Computed values

With r²SCAN+D3(BJ), we obtain for Se in I4/mmm a density of states within about 0.4 eV of the Fermi level of 0.436 states/eV per atom and a highest zone-centre vibration of the computed cell of 396.7 cm⁻¹.
Calculations on HfTiTa6Si4 in Amm2 with r²SCAN+SOC yield a density of states within about 0.4 eV of the Fermi level of 0.529 states/eV per atom.
Calculations on AlRh2Ni in P4/mmm with AM05+SOC yield a density of states within about 0.4 eV of the Fermi level of 1.022 states/eV per atom.
Calculations on L10 IrMn in P4/mmm (uniaxially strained by +2.25% along [001], zero transverse strain) with PBEsol+SOC yield a density of states within about 0.4 eV of the Fermi level of 1.134 states/eV per atom, a largest spin moment on one atom of 2.674 μB and a largest orbital moment on one atom, in size of 0.089 μB.
With HSE12, we obtain for BaAuAs in P-6m2 a density of states within about 0.4 eV of the Fermi level of 0.054 states/eV per atom.
With HISS, we obtain for Ag4Al in I4/m a density of states within about 0.4 eV of the Fermi level of 0.243 states/eV per atom.
Calculations on Ta5MoN6 in Imm2 with r²SCAN yield a density of states within about 0.4 eV of the Fermi level of 0.256 states/eV per atom.
With r²SCAN+D3(BJ), we obtain for PtAg in Fddd a density of states within about 0.4 eV of the Fermi level of 0.739 states/eV per atom.